Calculated properties

## rhombohedral Mg2B (space group R-3m)
DFT-r2SCAN results
current spin polarization (I_maj − I_min)/(I_maj + I_min): 0.00 %
ω_p,min over all directions: 5.11 eV
max. eigenvalue of the ω_p tensor: 6.19 eV
resistivity–MFP product: 13.5 10⁻¹⁶ Ω m²
ρ × λ (best axis): 12.4 10⁻¹⁶ Ω m²
worst-axis ρλ product: 16.7 10⁻¹⁶ Ω m²

## orthorhombic La3RuAg (space group Cmcm)
r²SCAN+rVV10 results
shear modulus G: 12 GPa
tensile modulus: 32 GPa

## rhombohedral CaHf3N4 (space group R-3m)
DFT-r2SCAN results
density ρ: 10.72 g/cm^3
decomposition energy ΔE_d (compound minus competing phases): 12 meV per atom
cohesive energy per atom: 6.90 eV/atom
Fermi-level density of states: 0.19 per eV per atom

## rhombohedral Li3BiS3 (space group R-3)
DFT-HSE06 results
net spin moment: 0.00 μB per atom

## triclinic ordered Hf0.875Zr0.125O2 (space group P1)
crystal optics for second-harmonic generation (r²SCAN's bands, shifted to HSE06's gap) results
short-wavelength phase-matching limit of the SHG output: 436 nm
1064 nm birefringence: 0.048
walk-off angle along the optimal phase-matching direction at 1064 nm: 1.0 °

## hexagonal Ba3Nb6Si4O26 (space group P-62m)
DFT-HSE06 results
computed electronic band gap: 3.87 eV

## CaAl9HfO15(BO3) (space group P63/m)
DFT-r2SCAN results
aa component of the lattice thermal conductivity tensor at 300 K (BTE with r2SCAN force constants): 4.13 W m-1 K-1
lattice thermal conductivity along the b axis at 300 K (BTE, r2SCAN): 4.13 W m-1 K-1
phonon thermal conductivity along the c axis at 300 K from r2SCAN Boltzmann transport calculations: 7.89 W m-1 K-1
phonon MFP at 50% of cumulative κ_L at 300 K from the Boltzmann transport equation with r2SCAN: 26.5 nm
average lattice thermal conductivity κ_L at 300 K without isotope scattering (Boltzmann transport equation, r2SCAN): 5.48 W m-1 K-1
four-phonon contribution to the total scattering rate of heat-carrying phonons at 300 K (BTE, r2SCAN): 8.2 %

## Hf2Ge (space group I4/mcm)
linear response in r²SCAN results
electron-phonon coupling parameter λ_el-ph: 0.31

## cubic Pb2MnWO6 (space group Fm-3m)
r²SCAN+U results
density ρ: 9.36 g/cm^3

## trigonal TiNbAlC (space group P-3m1)
DFT-r2SCAN results
width of the spectral range with hyperbolic behavior: 0.01 eV
CIELAB chroma: 5
lightness index L*: 72.1
CIE a*: 5
CIELAB yellow-blue coordinate b*: -2
lowest of the three principal plasma energies: 1.28 eV

## tetragonal CdIn2SnAs4 (space group I-42m)
r²SCAN+rVV10 results
remark: without scattering by electrons
aa component of the lattice thermal conductivity tensor at 300 K (BTE with r2SCAN force constants): 12.34 W m-1 K-1
lattice thermal conductivity along the b axis at 300 K (BTE, r2SCAN): 12.34 W m-1 K-1
phonon thermal conductivity along the c axis at 300 K from r2SCAN Boltzmann transport calculations: 12.05 W m-1 K-1
average lattice thermal conductivity κ_L at 300 K without isotope scattering (Boltzmann transport equation, r2SCAN): 12.37 W m-1 K-1
lattice thermal conductivity along the most conductive direction at 300 K (BTE, r2SCAN): 12.34 W m-1 K-1

## orthorhombic Fe5Al6 (space group Immm)
r²SCAN+DMFT at 600 K with a fixed double counting, paramagnetic, with an assumed rate for phonons results
electrical resistivity at 600 K from dynamical mean-field theory: 139 μΩ·cm
DMFT Seebeck coefficient at 600 K: -11.7 μV/K